First-principles data

r²SCAN ΔSCF on r²SCAN+rVV10 geometries gives a surface Rh atom (bonded to 9 Rh, and to N of the adsorbate; 0.1 Å above the adsorbate-free surface's top heavy atom; one of 2 alike) beside the adsorbed product of the step SiMe3* → SiMe2* + Me* (earlier: SiMe3(NMe2) dissociates at its bond to NMe2) on bare Rh(111) (coverage 1.01 per nm²) (remark: its lab check passed, but had no case like this; the product may have lower forms) an E$_B$(Rh 3d5/2) (E$_F$ = 0, calibrated to one experimental line) of 307.14 eV, a binding energy offset of the rhodium 3d5/2 photoemission peak from the substrate's own peak of -0.08 eV, a Rh 3d5/2 core-level shift excluding final-state screening, relative to the same line of the substrate of -0.26 eV and a final-state relaxation term in BE(Rh 3d5/2) − BE(substrate Rh 3d5/2) of 0.18 eV.